Simulation summary

[r2SCAN with HSE06 band edges] tetragonal AgGaS₂, S antisite on the Ga site: 0–0 transition energy for electron capture starting from charge state 0 = 1.14 eV, relaxation energy E_rel (electron capture, initial charge 0) = 0.17 eV, mean phonon energy Eph for capture of an electron by the 0 charge state = 30 meV, classical barrier for nonradiative electron capture in the 0 charge state = 1.43 eV, Eem (radiative e⁻ capture, initial charge 0) = 0.97 eV, free-to-bound emission linewidth at 300 K (electron capture in charge state 0) = 0.23 eV
[HSE] Cu₄CdZnSn₂S₈ in P4̄2m, no. 111, H at an interstitial site (remark: further charges may be stable): (+1/-1) defect level above the top of the valence band = 1.09 eV, (+1/-1) defect level below the bottom of the conduction band = 0.04 eV
[r²SCAN] Dy₂Cu(SO₄)₂(TeO₃)₂ in P1̄, no. 2, (001) slab, outermost layer Dy, subsurface O, from the bulk band edges (remark: 4f levels left out): electron affinity (EA) = 4.95 eV
[r2SCAN+rVV10] TeOF₂ in P2₁, no. 4: Te–O nearest-neighbor distance = 1.92 Å, Te–F nearest-neighbor distance = 1.93 Å
[HSE] C₂H₃KS₃ in P2₁/c, no. 14, (001) slab, outermost layer S, subsurface H, from the bulk band edges: electron affinity (EA) = 2.73 eV
[r²SCAN] YPt₂Ge₂ in P4/nmm, no. 129, (001) slab, outermost layer Pt, subsurface 2 Ge: workfunction = 4.91 eV
[r2SCAN+rVV10 with HSE06 band edges] BaTeS₃ in Pnma, no. 62: EC − EF at the n-type dopability limit = 0.44 eV
[r²SCAN] Ba5Sr4In4 in I4/m, (100) surface, ending in half a plane of Ba over BaSrIn: E_surf = 0.43 J m-2
[r²SCAN] D022 TiAl₃, gold dissolved at low concentration (remark: it replaces Al): solution enthalpy at the solid solubility limit = 0.71 eV, ΔV on adding the solute = 1.8 Å³ per solute atom
[HSE] SrSe2O5 in P-1, (010) surface, ending in O over O and O, from the bulk band edges: electron affinity (EA) = 3.31 eV
[r2SCAN with HSE06 band edges] TlTaS₃ in Pnma, no. 62, Tl monovacancy (remark: further charges may be stable): (0/-1) defect level above the top of the valence band = 0.01 eV, (0/-1) defect level below the bottom of the conduction band = 1.08 eV
[r²SCAN] Ca₂Cu₂Ga in Immm, no. 71, (101) slab, outermost layer Ca, subsurface Ga and, on the other side, outermost layer 2 Cu, subsurface Ca: γ_avg = 1.01 J m-2, average of the principal surface stresses (mean of both faces, tension positive) = 0.7 N/m